Simulation summary

With HSE06-D3(BJ)//r2SCAN+rVV10, we obtain for the etch step (*N)2SiF2 + HF(g) + NH3(g) → (*N)SiF3 + *NH + NH3(g) (HF breaking the Si-N back bond, with NH3 as the proton's relay; once the site has reacted with 1 HF; the site also has a dative bond to *NH2) on β-Si3N4(0001) with 6.0 NH2 and 6.0 NH per nm² (1.50 nm² cell) (remark: not checked against measurements; a better way to the gas may need less) a reaction energy of the product desorption step of 0.36 eV.